Simulation summary

At the DFT-LDA level, rutile-structured TiO₂ with 2 lanthanum substituted for titanium and 2 interstitially incorporated hydrogen per 8 formula units (zero-stress geometry in P-1, lowest-energy atomic arrangement found, directions of the perfect rutile cell, taking a ≤ b) (remark: not checked against measurements; the rutile cell is probably only metastable; the rutile cell is partly reconstructed; functionals disagree on whether it's polar; undoped rutile TiO2 comes out much too soft; includes local shifts around the defects) shows a point-charge polarization with formal ionic charges of 0.0 μC/cm².